DFT results

transition-state theory on r2SCAN+rVV10 gives bis(ethylcyclopentadienyl)ruthenium adsorbed on a full inhibitor layer of acetic acid (bound by AcOH + OH* → C2H3O2* + H2O; 5.4 per nm²), less one molecule per cell, on amorphous Al2O3 surface with an OH density of 7.2 nm⁻² (1.11 nm² supercell, gas pressure 10 Pa) (remark: not checked against measurements; one patch of a glass that a learned potential made; the reference layer relaxed to a lower form; the slab has a lower form; with estimated vibrations) a log10 of the equilibrium fractional coverage by the intact molecule, ignoring reactions (250 °C) of -7.0.